Simulation summary

Calculations on rhombohedral SrCN<sub>2</sub> (01-12) covered by 3C-Ag (100), coincidence cell 2 with r2SCAN+rVV10 (remark: this method failed a lab check: work of separation) yield a work of separation per unit area of 0.592 J m⁻².
With r2SCAN+rVV10 with HSE06 band edges, we obtain for monoclinic La<sub>2</sub>Si<sub>2</sub>O<sub>7</sub> (011) on top of orthorhombic NdRhO<sub>3</sub> (100) (remark: 4f levels left out) a VBO (La<sub>2</sub>Si<sub>2</sub>O<sub>7</sub> relative to NdRhO<sub>3</sub>) of -0.596 eV and a CBO (La<sub>2</sub>Si<sub>2</sub>O<sub>7</sub> relative to NdRhO<sub>3</sub>) of 4.09 eV.
Calculations on a vertical PtSSe/WS<sub>2</sub> heterostructure of monolayers with r2SCAN+rVV10 with HSE06 band edges (remark: this method failed a lab check: barrier for holes) yield a VBO (WS<sub>2</sub> relative to PtSSe) of 0.163 eV.
Calculations on a face-centered cubic Pd (111) contact to wurtzite-stannite Cu<sub>2</sub>HgSiS<sub>4</sub> (010) with r2SCAN+rVV10 with HSE06 band edges (remark: this method failed a lab check: a barrier's change between two metals on one substrate) yield an n-SBH of 0.703 eV and a p-SBH of 0.937 eV.
Calculations on Mn5Si3-type Ti<sub>5</sub>Si<sub>3</sub> (0001) covered by body-centered cubic W (111) with r2SCAN+rVV10 yield a work of separation per unit area of 5.80 J m⁻², a shortest interatomic distance across the interface of 2.52 angstrom and a ΔΦ (W relative to Ti<sub>5</sub>Si<sub>3</sub>) of 1.41 eV.
With r2SCAN+rVV10 with HSE06 band edges, we obtain for a tetragonal VNi<sub>3</sub> (101) contact to orthorhombic Ba<sub>2</sub>ZnAs<sub>2</sub> (110) (remark: this method failed a lab check: a barrier's change between two metals on one substrate) an n-SBH of 0.0885 eV and a p-SBH of 1.03 eV.
With r2SCAN+rVV10, we obtain for orthorhombic SiSe<sub>2</sub> (010) covered by hexagonal NbSe<sub>2</sub> (0001) (remark: this method failed a lab check: work of separation) a work of separation per unit area of 0.226 J m⁻².
Calculations on tetragonal V<sub>3</sub>B<sub>2</sub> (201) covered by rhombohedral As (0001) with r2SCAN+rVV10 yield a work of separation per unit area of 2.19 J m⁻², a shortest interatomic distance across the interface of 2.03 angstrom and a ΔΦ (As relative to V<sub>3</sub>B<sub>2</sub>) of 0.129 eV.
With r2SCAN+rVV10 with HSE06 band edges, we obtain for Pm-3m SrZrO3(100) on P63/mmc AgAlO2(10-10), fit 2 a VBO (SrZrO<sub>3</sub> relative to AgAlO<sub>2</sub>) of 0.260 eV and a CBO (SrZrO<sub>3</sub> relative to AgAlO<sub>2</sub>) of 2.23 eV.
Calculations on cubic ZrO<sub>2</sub> (111) covered by cubic HfO<sub>2</sub> (111) with r2SCAN+rVV10 yield a work of separation per unit area of 2.68 J m⁻², a shortest interatomic distance across the interface of 2.17 angstrom and an interface dipole potential step ΔV of 0.209 eV.
Calculations on the β-Ga2O3/β-(Al0.625Ga0.375)2O3 heterojunction, strained to β-(Al0.625Ga0.375)2O3 (010) with a dielectric-dependent hybrid with spin–orbit coupling (remark: this method failed a lab check: barrier for holes) yield a VBO (β-Ga2O3 relative to β-(Al0.625Ga0.375)2O3) of 0.0649 eV.
With DFT-r2SCAN, we obtain for Al<sub>3</sub>Nb/amorphous SiO<sub>2</sub> (remark: a learned potential made the glass) a metal gate effective work function of 3.86 eV, a work function Φ of the detached electrode of 4.22 eV and an unrelaxed W<sub>sep</sub> of 0.555 J m⁻².